Simulation summary

SevenNet-0 (machine-learned potential) gives Cr3ReFe2Al2 in Fmmm (remark: doubtful: the cell and its end members may not have kept one structure) an energy relative to the composition-weighted average of Cr2FeAl and Re2FeAl in their Pmmm forms of -81.24 meV per atom.